At the B3LYP-D4/C-PCM level, the intermediate in the aqueous cleavage of the Sc-N bond of Sc(OH)2(H2O)-NHSc(OH)2(H2O) (a cluster model of ScN) by H2O2 (keeping its O-O bond) (3 further explicit waters, etchant at 1 mol/L, a path on which the metal first binds the new group; at this point: with the bond whole and a new group other than water on the metal) shows a Sc-N distance (bond to the leaving group) of 2.179 Å.